1. boron arsenide (BAs) (F-43m), 1/2[1-10](111) slip, in the shuffle set, with 10×10²⁰ free holes per cm³: HSE06 on r2SCAN geometries (remark: not checked against measurements) unstable stacking fault energy γ_usf with relaxation only normal to the slip plane 3253 mJ/m²